First-principles data

Ni$_{3}$Pd$_{3}$GeSi$_{2}$ in P-6 was studied in SevenNet-l3i5 (machine-learned potential) (remark: without LO-TO splitting), where its ω$_{max}$(Γ) equals 350 cm⁻¹.

MnFe2Ni9 in Cmmm was studied in PET-OMat-S (machine-learned potential) (remark: without LO-TO splitting), where its ω$_{max}$(Γ) equals 285 cm⁻¹.